## wurtzite AlN doped with 25% In on the cation sites, stress-free, one quasi-random Al36In12N48 cell, uniform polarization reversal through the layered hexagonal structure
PBEsol results
remark: not checked against measurements
energy barrier for polarization reversal: 300.3 meV per formula unit
total energy change on polarization reversal with the dopant configuration frozen: 1.0 meV per formula unit
switched charge density along c divided by two (Ps): 127.4 μC/cm2

## bare Ru(0001) surface, tricarbonyl(1,3-cyclohexadiene)ruthenium adsorbed on a full inhibitor layer of ethanol (bound by EtOH → C2H5O* + ½ H2; 5.7 per nm²), less one molecule per cell,, 1.57 nm² cell
r2SCAN+rVV10 results
remark: not checked against measurements; it binds more strongly between the inhibitors
molecular adsorption energy (negative if bound): -0.68 eV

## reaction Al(C2H5)2(EtCp)* → Al(C2H5)(EtCp)* + C2H5* on Al/Ni-terminated NiAl(110)
rev-vdW-DF2 results
remark: this method puts whole depositions too far uphill; a bond is so stretched that an adsorbate may be little more than its pieces
energy of reaction with all species adsorbed separately: 0.08 eV

## amorphous In-Ga-Zn oxide (In:Ga:Zn = 1:3:2), O atom (neighbours Ga at 1.84 Å (which has 5 O), Zn at 1.93 Å (4 O), Zn at 1.96 Å (4 O); 2.49 Å from the defect) at interstitial H (charge 0; as H on metal; nearest metals Zn at 1.8 Å, Ga at 1.9 Å, Ga at 2.8 Å, Ga at 2.8 Å and Zn at 3.1 Å)
HSE06 on r2SCAN geometries results
remark: a learned potential made the glass; this form is never the stable one in HSE06
atomic s spin population ρs in the PAW sphere: 0.002 electrons
np↑ − np↓ within the atomic PAW sphere: 0.110 electrons

## amorphous InGaZnO4, Ga atom (with a share of the trapped electrons; neighbours O at 1.81, 1.86 and 1.92 Å; nearest metal In at 2.59 Å; 2.5 Å from the defect) at interstitial H (charge -1; as a hydroxyl; nearest metals Zn at 2.4 Å, Zn at 2.5 Å, Ga at 2.5 Å, Ga at 2.5 Å and In at 2.8 Å)
r2SCAN results
remark: not checked against measurements; a learned potential made the glass; metals trap two of the electrons, and in HSE06 such forms are almost never as stable as charge +1; without the cell's charged background, about 0.2 eV higher per unit of positive charge; with the core hole its sign may differ
initial-state Ga 1s core-level binding energy shift relative to the Ga average in the defect-free film: 0.08 eV
initial-state Ga 1s core-level binding energy shift relative to the same atom in the defect-free structure: 0.13 eV

## zinc blende aluminium phosphide, N_i
r2SCAN results
remark: this charge state isn't settled
nearest-neighbour distance dNN of N (neighbour: P), charge +1: 1.62 Å

## the gas-phase reaction AlEt2Cl + HF → AlEtFCl + C2H6
r2SCAN-D4//PBE0-D3(BJ) results
ΔrH(298 K): -194.3 kJ/mol

## pristine TiN(100), reaction MoCl5 → MoCl4* + Cl* at a full inhibitor layer of pyridine (bound by pyridine → C5H4N* + ½ H2; 4.5 per nm²), 1.78 nm² cell
rev-vdW-DF2//r2SCAN+rVV10 results
remark: not checked against measurements; from a constrained structure, not a true saddle; the top may be a constrained point on the way into the layer
transition-state level, with the zero of energy at the separated reactants: -1.28 eV
change in transition-state energy due to the inhibitor (inhibited − uninhibited, most favorable site on each): 3.55 eV

## gas-phase dissociative electron attachment e⁻ + Rh(acac)(chd) → Rh(chd) + acac⁻, acac: acetylacetonato, chd: 1,3-cyclohexadiene
PBE0-D3(BJ)//ωB97X-D3(BJ) results
remark: not checked against measurements
thermochemical threshold at 0 K: 1.77 eV

## CHCHCHCHCO(ads) on Rh(111)
optB88-vdW//rev-vdW-DF2 results
remark: the same calculation in rev-vdW-DF2 missed its lab check
formation energy taking CH4(g), H2O(g) and H2(g) as reference states: 4.56 eV

## iridium in Fm-3m, #225, self-supporting film (orientation (111), thickness 0.67 nm), 3 atomic layers, with 7.8 N atoms/nm² adsorbed in an ordered layer on the top face, 300 K, current along [1-21]
PBEsol on rescaled r2SCAN geometries results
remark: not checked against measurements
G_ball/W: 11.6 G₀/nm
ballistic conductance per unit area: 1.35 ×10¹⁵ S/m²
ballistic conductance per unit area relative to bulk: 0.668
conductivity relative to bulk at the same constant relaxation time: 0.433
ballistic conductance ratio G/G_clean (same crystallographic direction): 0.651

## Pca2_1 ZrO2(001) ferroelectric capacitor with NiAl(110) top and bottom electrodes in short circuit, 8 cation planes thick, CsCl-type NiAl strained to fit the film, abrupt single-domain model, polarization counted from cubic fluorite
r2SCAN+rVV10 results
remark: the same calculation in HSE06 missed its lab check; the electrode is strained by up to 7.8%; an electrode reconstructed
electron Schottky barrier height with polarization pointing away from the interface: 1.47 eV
electron barrier height for polarization directed toward the interface: 1.06 eV
p-type SBH (polarization away from the interface): 2.96 eV
φBp at the interface where P points from the film into the electrode: 3.37 eV

## first transition state in the aqueous cleavage of the Hf-N bond of Hf(NH2)3-NHHf(NH2)3 (a cluster model of a nitrogen-rich nitride of Hf) by HF, 3 further explicit waters, etchant at 1 mol/L, a path on which the metal first binds the new group; at this point: Hf-F forms
ωB97M-V/SMD//B3LYP-D4 results
Hf-N Wiberg bond order (bond to the leaving group): 0.49
IAO charge on the central Hf atom: 1.54 e
q_IAO(leaving N): -0.96 e
Wiberg bond order of the Hf–F bond being formed: 0.04

## an intermediate of the gas-phase ligand exchange RuCp2 + AlH3 → RuHCp + AlH2Cp, singlet, with both the old and the new bonds
r2SCAN-D4//ωB97X-D3(BJ) results
remark: not checked against measurements
enthalpy relative to the separated reactants at 298 K: -49.5 kJ/mol

## gas-phase reaction SiCl3N(CH3)2 → SiCl3N(CH2)(CH3) + H
a collision-limit estimate on r2SCAN-D4//PBE0-D3(BJ) with Lindemann falloff results
remark: not checked against measurements
upper bound on the rate constant as log10(k/s⁻¹), 300 °C, 100 Pa N2: -16.2

## tetragonal ZrO2 (P42/nmc) whose cation sites are 3.12% Ga and 3.12% Sc and whose O sites are 1.56% vacant for charge compensation, stress-free, one quasi-random Zr30GaScO63 cell
LDA results
remark: not checked against measurements
average ion-clamped dielectric constant ε∞: 5.53

## Ta-doped Σ11 (113)[1-10] symmetric tilt grain boundary in fcc Cu, one solute atom per 0.85 nm²
r2SCAN results
remark: not checked against measurements
segregation energy to the free surface, referenced to a substitutional solute in bulk Cu, most favourable site on either fracture surface (negative favours segregation): -0.30 eV

## 180-degree domain wall on (11-20) in R3c-phase LiTaO3, the Y wall, at -3% biaxial strain across the polar axis
HSE06 on r2SCAN+rVV10 geometries results
remark: not checked against measurements
EDW: 86.2 mJ/m²
areal energy barrier for rigid domain-wall motion by one step: 35.6 mJ/m²

## bare W(110) surface, reaction AlMe2(OiPr) → AlC4H10O* + CH3* (AlMe2(OiPr) = isopropoxodimethylaluminium) at a full inhibitor layer of (dimethylamino)trimethylsilane (bound by SiMe3(NMe2) → SiC5H14N* + ½ H2; 2.0 per nm²), 1.48 nm² cell
rev-vdW-DF2//r2SCAN+rVV10 results
remark: not checked against measurements; from a constrained structure, not a true saddle; the top may be a constrained point on the way into the layer
transition-state level, with the zero of energy at the separated reactants: 0.57 eV
change in transition-state energy due to the inhibitor (inhibited − uninhibited, most favorable site on each): 3.12 eV

## gaseous ZrCl3(acac)⁺, doublet, cation of: (acetylacetonato)trichlorozirconium
ωB97X-D3(BJ) results
charge on the Zr atom from Hirshfeld population analysis (HPA): 0.68 e
partial charge per Cl atom (Hirshfeld): -0.12 e
net charge on the acac moiety from Hirshfeld population analysis: 0.70 e
Zr Hirshfeld spin population: 0.01
unpaired spin population on each chlorine from Hirshfeld analysis: 0.01
Hirshfeld spin population on the acetylacetonato ligand: 0.98

## non-crystalline In-Zn oxide of metal composition In:Zn = 1:3, O atom (bonded to 1 In and 3 Zn; 2.77 Å from the defect) at an O vacancy (charge 0; the missing O was bonded to 3 In and 1 Zn; nearest metals In at 2.0 Å, In at 2.0 Å, In at 2.7 Å, Zn at 2.7 Å and Zn at 2.9 Å)
r2SCAN results
remark: such values missed their lab check; a learned potential made the glass; it may ionize in a larger cell
¹⁷O quadrupole coupling C_Q (eQV_zz/h): 2.98 MHz
EFG asymmetry parameter η: 0.62

## Al-substituted polar orthorhombic ZrO2 with Al on 6.25% of cation sites and 1.56% of the O sites vacant to compensate it, clamped to the polar phase's (001) plane at +3% biaxial strain, in its own lowest orientation, one quasi-random Zr30Al2O63 cell
PBEsol results
remark: not checked against measurements
shortest lattice parameter of the pseudocubic cell: 4.940 Å
intermediate pseudocubic lattice constant: 5.184 Å
maximum pseudocubic lattice parameter: 5.398 Å

## gaseous YMe, name: methylyttrium
ωB97M-V without VV10//ωB97X-D3(BJ) results
remark: not checked against measurements
rotationally averaged electronic polarisability in the static limit: 21.1 Å³

## hydrogenated amorphous silicon carbonitride (SiCN:H) with 39% H (modelled as Si36N22C28H54), reaction Si-H + H2S → Si-SH + H2 of one molecule with one Si-H bond, lowest found in a search over such bonds
r2SCAN on r2SCAN+rVV10 geometries results
remark: barely checked against measurements; the glass is a bond-switching model; probably about 0.2 eV too low, to judge by coupled cluster on molecules
saddle-point energy (isolated molecule + pristine glass taken as zero): 1.64 eV